DFT results

r2SCAN molecular dynamics predicts that the recoil ejection of MgF from the surface of F-modified MgO(100) (O → 2 F, 5.7 per nm²), initially bare (kick along the outward normal to the group MgF as a whole with ligands that it shared with its neighbours, which has 1 Mg-O, 3 Mg-F and 2 F-Mg bonds to the surface and whose Mg lies 0.16 Å below the highest atom, 1.41 nm² cell at 0 K, one trajectory after a recoil of 16.85 eV) has a highest force resisting detachment of MgF from the surface of 4.20 eV/Å, an upward displacement of the MgF at maximum restoring force of 1.55 Å, an angle between the MgF velocity and the surface normal at the moment of escape of 34 deg, a parallel kinetic energy E_∥ of MgF on clearing the surface of 0.35 eV, a ro-vibrational KE of MgF upon detachment from the surface of 0.69 eV and a substrate kinetic energy as MgF escapes from the surface of 2.96 eV.